## Ba3Zn2Al4 intermetallic (space group C2/m, no. 12)
r2SCAN results
average interband dielectric loss factor ε″ over the 800–2500 nm band: 28

## ZrPd6Au intermetallic (space group P4/mmm, no. 123)
r2SCAN results
average interband dielectric loss factor ε″ over the 800–2500 nm band: 34

## La4GeSe2S (space group Imma, no. 74)
r2SCAN+rVV10 results
average interband dielectric loss factor ε″ over the 800–2500 nm band: 4.4

## Ag3GeSe2S2 (space group C2, no. 5)
r2SCAN results
average interband dielectric loss factor ε″ over the 800–2500 nm band: 6.6

## TaCuSn2 (space group P4/nmm)
r2SCAN results
average interband dielectric loss factor ε″ over the 800–2500 nm band: 28

## titanium monoarsenide (space group P6_3/mmc, no. 194)
r2SCAN results
average interband dielectric loss factor ε″ over the 800–2500 nm band: 35

## TiNiRuPt (space group Pmmm)
r2SCAN results
average interband dielectric loss factor ε″ over the 800–2500 nm band: 39

## BiMo2S2 (bismuth molybdenum sulfide) (space group P2_1/m, no. 11)
r2SCAN results
average interband dielectric loss factor ε″ over the 800–2500 nm band: 9.6

## niobium indium carbide (space group R3m, no. 160)
r2SCAN results
average interband dielectric loss factor ε″ over the 800–2500 nm band: 21

## Ir2GeSi (space group P2_1/m, no. 11)
r2SCAN results
average interband dielectric loss factor ε″ over the 800–2500 nm band: 12

## TaAl (space group Cmcm)
r2SCAN results
average interband dielectric loss factor ε″ over the 800–2500 nm band: 26

## diindium selenide (space group P6_3/mmc, no. 194)
r2SCAN+rVV10 results
average interband dielectric loss factor ε″ over the 800–2500 nm band: 10

## SrHfPt intermetallic (space group P4/nmm, no. 129)
r2SCAN results
average interband dielectric loss factor ε″ over the 800–2500 nm band: 12

## Pt6Cu5P (platinum copper phosphide) (space group C2/m, no. 12)
r2SCAN results
average interband dielectric loss factor ε″ over the 800–2500 nm band: 33

## NbPdB (space group Cmcm)
r2SCAN results
average interband dielectric loss factor ε″ over the 800–2500 nm band: 31

## Ba2PtSb3 (barium platinum antimonide) (space group Fmmm, no. 69)
r2SCAN+rVV10 results
average interband dielectric loss factor ε″ over the 800–2500 nm band: 12